According to PET-MAD-S 1.6 (machine-learned potential), ZnTiBr6 (space group R-3) has a formation energy of -1.25 eV per atom.
At the GGA-PBEsol level, InGa2As3 (space group P3m1) shows a formation energy of -0.24 eV per atom.
According to PET-OMat-S (machine-learned potential), AlCoFe2 (space group P4/mmm, #123) has a formation energy of -0.21 eV per atom.
According to r²SCAN, ordered SrHf0.5Zr0.5O3 (space group Amm2, #38) (remark: doubtful: it includes the strain energy of another functional's geometry) has a formation energy of -3.65 eV per atom.
At the MACE-MPA-0 (machine-learned potential) level, Ge2O3Sn (space group P4/mmm, #123) shows a formation energy of -0.89 eV per atom.
At the PET-OMat-S (machine-learned potential) level, AlB5N6 (space group Amm2, #38) (remark: doubtful: it includes the strain energy of another functional's geometry) shows a formation energy of -1.03 eV per atom.
According to PW91, ordered InGa0.5Al0.5S3 (space group R3, #146) (R3 configuration, 50% heteroatomic pairs) (remark: doubtful: it includes the strain energy of another functional's geometry) has a formation energy of -0.69 eV per atom.
At the PET-MAD-S 1.6 (machine-learned potential) level, YGa4N5 (space group R-3m) shows a formation energy of -0.47 eV per atom.
At the SevenNet-l3i5 (machine-learned potential) level, O6Ta2Zn (space group P42/mnm, #136) shows a formation energy of -2.52 eV per atom.
According to r²SCAN, Cd3MgSe4 (space group R-3m) has a formation energy of -0.85 eV per atom.
According to PET-MAD-S 1.6 (machine-learned potential), AlAs3Ga2 (space group Imm2, #44) has a formation energy of -0.50 eV per atom.
At the r²SCAN level, Co2MoSi2Ti (space group Pmc21, #26) (remark: doubtful: it includes the strain energy of another functional's geometry) shows a formation energy of -0.64 eV per atom.
At the LDA level, Ge2Sc2Te5 (space group P-3m1, #164) shows a formation energy of -0.71 eV per atom.
According to GGA-PBEsol, Ba2MnVO6 (space group Pmm2) has a formation energy of -2.56 eV per atom.
At the MACE-MPA-0 (machine-learned potential) level, Ga4HfO8 (space group C2/m) shows a formation energy of -2.39 eV per atom.
At the GGA-PBEsol level, Ga2InP3 (space group R3, #146) (remark: doubtful: it includes the strain energy of another functional's geometry) shows a formation energy of -0.30 eV per atom.
According to GGA-PBEsol, InPb2BiO6 (space group Fm-3m) (remark: doubtful: it includes the strain energy of another functional's geometry) has a formation energy of -1.05 eV per atom.
According to GGA-PBEsol, 33R-CSi (space group R3m, #160) has a formation energy of -0.27 eV per atom. In experiments on CSi (phase not stated), the formation enthalpy is -15 kcal/mol (298 K).
At the GGA-PBEsol level, CHf5N4 (space group R-3m, #166) (remark: doubtful: it includes the strain energy of another functional's geometry) shows a formation energy of -1.87 eV per atom.
At the vdW-DF-C09 level, F3In (space group Pm-3m, #221) shows a formation energy of -2.45 eV per atom. Measurements on F3In (R-3c) find a formation enthalpy of -1189 kJ/mol.
According to PBE+D3(BJ), ordered ReS1.5Se0.5 (space group R3m, #160) has a formation energy of -0.31 eV per atom.
At the PET-OMat-S (machine-learned potential) level, ordered Na0.5Li0.5Si (space group C2/c, #15) shows a formation energy of 0.25 eV per atom.
According to r²SCAN, TiWZrC2 (space group R3m) has a formation energy of -0.69 eV per atom.
At the GGA-PBE level, Ga8Ni3Y3 (space group Cm, #8) shows a formation energy of -0.57 eV per atom.